We ran optB88-vdW//rev-vdW-DF2 on the reaction CH3C(CH2)CHC(CH3)CH2O* → dmpd* + O* on Ru(0001) (dmpd: 2,4-dimethylpentadienyl) (remark: not checked against measurements) and found that its reaction energy (each species adsorbed separately) is -1.04 eV.
We ran r²SCAN+rVV10//rev-vdW-DF2 on the step in which adsorbed CH3CH and adsorbed O react to give adsorbed CH2CH and adsorbed OH on Cu(111) (remark: not checked against measurements) and found that its reaction energy (each species adsorbed separately) is -0.52 eV.
We ran RPBE//rev-vdW-DF2 on AlHBr2(a) → AlHBr(a) + Br(a) on the Mo(110) facet (remark: this method puts whole depositions too far uphill; a bond is so stretched that an adsorbate may be little more than its pieces) and found that its reaction energy (each species adsorbed separately) is -0.40 eV.
We ran optB88-vdW//rev-vdW-DF2 on decomposition of surface-bound Rh(cyclo-CCHCHCHCH) to adsorbed Rh and adsorbed cyclo-CCHCHCHCH on rhodium (211) (remark: this method puts whole depositions too far uphill) and found that its reaction energy (each species adsorbed separately) is 0.12 eV.
When dissociation of adsorbed cyclo[CH(SiI3)CHCHCHCH] into adsorbed Cp and adsorbed SiI3 on Si-terminated C54-TiSi2(111) is calculated with optB88-vdW//rev-vdW-DF2 (remark: not checked against measurements; the surface itself rearranges), the reaction energy (each species adsorbed separately) is -0.93 eV.
When the reaction NH2* + H* → NH3(g) (recombinative desorption) at an adatom and the nearest rest atom (N-H and Al-NH2) on otherwise H-covered AlN(0001)-2×2 with N adatoms (1.00 nm² surface cell) is calculated with HSE06-D3(BJ)//r²SCAN+rVV10 (remark: not checked against measurements), the reaction energy (to the separated products) is 3.71 eV, the reaction energy (to the adsorbed products, before desorption) is 1.90 eV and the desorption energy of the gaseous product is 1.81 eV.
When the reaction Si-O + HF → Si-F + H-O of one molecule with one Si-O bond in Si32P4O74 model of phosphosilicate glass with one phosphorus atom per eight silicon atoms (site selected as typical, Si–O distance 1.6 Å, first shell of 4 O for the attacked Si and 2 Si for the leaving O, Si–O–Si = 156°) is calculated with PBE0-D3(BJ) on r²SCAN+rVV10 geometries (remark: the same calculation in r2SCAN+rVV10 missed its lab check on reaction energies; the glass is a bond-switching model), the reaction energy (from the free gas and the empty glass, negative if favourable) is 0.23 eV.
We ran rev-vdW-DF2//r²SCAN+rVV10 on the reaction Hf(NMe2)4 → C8H23HfN4* + H* (by C-H scission; Hf(NMe2)4 = tetrakis(dimethylamido)hafnium) at a full inhibitor layer of methoxytrimethylsilane (bound by SiMe3(OMe) → SiC4H11O* + ½ H2; 2.7 per nm²) on clean tungsten (110) surface (1.48 nm² surface unit cell) (remark: not checked against measurements) and found that its reaction energy (from the separated reactants to the adsorbed products) is 0.47 eV.
We ran PBE0-D3(BJ) on r²SCAN+rVV10 geometries on the reaction Si-O + CH3OH → Si-OCH3 + H-O of one molecule with one Si-O bond in amorphous SiO2 network (for one 1.62 Å Si–O bond selected for low product energy, attacked Si coordinated by 4 O, leaving O by 2 Si, Si–O–Si angle 143°) (remark: the same calculation in r2SCAN+rVV10 missed its lab check on reaction energies; a learned potential made the glass) and found that its reaction energy (from the free gas and the empty glass, negative if favourable) is -1.00 eV.
When the reaction Al(MeCp)* → Al* + (MeCp)* on Al/Sc-terminated Al3Sc(111) is calculated with RPBE//rev-vdW-DF2 (remark: this method puts whole depositions too far uphill), the reaction energy (each species adsorbed separately) is 0.06 eV.
When the reaction BuSH → SBu* + H* (by S-H scission; BuSH = butanethiol) on bare amorphous HfO2 (1.19 nm² cell) is calculated with ωB97M-V//r²SCAN+rVV10 (remark: not checked against measurements; one patch of a glass that a learned potential made), the reaction energy (from the separated reactants to the adsorbed products, with the surface annealed) is -2.32 eV.
When the reaction [C2H5O]* + HfCl4 → Cl* + [C2H5O]HfCl3 at a full inhibitor layer of ethanol (bound by EtOH + OH* → C2H5O* + H2O; 4.7 per nm²) on amorphous Ta2O5 with 4.7 OH per 100 Å² of surface (1.27 nm² surface unit cell) is calculated with optB88-vdW//r²SCAN+rVV10 (remark: not checked against measurements; in the adsorbed product the ligand only bridges to the surface; one patch of a glass that a learned potential made; the slab has a lower form), the reaction energy (from the separated reactants to the adsorbed products) is -1.25 eV.